HSE06 predicts that scandium incorporated on the silicon sublattice complexed with phosphorus incorporated on the carbon sublattice in 4H-SiC (P6_3mc) (4H polytype, charge +1, spin 1/2, on the quasi-cubic site of C and the quasi-cubic site of Si, about Cs symmetry, nucleus: C with 4 Si at 1.87 to 1.90 Å, 2.77 Å from the atom with the most spin, mean of 2 alike) has a smallest-magnitude principal value of the ¹³C hyperfine tensor of 10.3 MHz, an A(¹³C) principal value (second largest in magnitude) of 10.5 MHz, an A(¹³C) principal value (largest in magnitude) of 33.1 MHz and a core-polarization correction to the ¹³C Fermi-contact hyperfine coupling of -8.03 MHz.
HSE06 predicts that a sulfur-vacancy complex in diamond (C) (charge -1, spin 1/2, about D3d symmetry, nucleus: C with 3 C at 1.52 to 1.55 Å and 1 S at 1.97 Å, 1.97 Å from the atom with the most spin, mean of 6 alike) has a smallest-magnitude principal value of the ¹³C hyperfine tensor of 40.6 MHz, an A(¹³C) principal value (second largest in magnitude) of 41.4 MHz, an A(¹³C) principal value (largest in magnitude) of 68.0 MHz and a core-polarization correction to the ¹³C Fermi-contact hyperfine coupling of -9.64 MHz.